{"compound": "La2NiSb", "space_group": "Pnma", "method": "r2SCAN+rVV10", "E_form [eV atom⁻¹]": -0.91}
{"compound": "Ag", "space_group": "Fm-3m", "system": "no spin", "method": "r2SCAN+rVV10", "E_form [eV atom⁻¹]": 0.00}
{"compound": "Sc2SnTe4", "space_group": "C2/m", "method": "r2SCAN+rVV10", "E_form [eV atom⁻¹]": -1.07}
{"compound": "ScMo", "space_group": "Pmma", "method": "DFT-r2SCAN", "E_form [eV atom⁻¹]": 0.26}
{"compound": "bixbyite lutetium sesquioxide", "method": "DFT-r2SCAN", "E_form [eV atom⁻¹]": -3.86, "experiment": "formation enthalpy = -452.8 kcal/mol (298 K, combustion calorimetry)"}
{"compound": "AgHg12Cd11O24", "space_group": "C2/m", "method": "r2SCANh", "E_form [eV atom⁻¹]": -0.77}
{"compound": "Rb2VO3", "space_group": "Cmcm", "method": "r2SCAN+U", "E_form [eV atom⁻¹]": -2.25}
{"compound": "Sc10Ge3Te3", "space_group": "P-62m", "method": "DFT-r2SCAN", "E_form [eV atom⁻¹]": -0.92}